HSE12 run on YAuSTe in R-3m (remark: without LO-TO splitting) finished: top zone-centre optical mode = 284 cm^-1
PBEsol run on HfTaB4 in Immm finished: bulk modulus = 290 GPa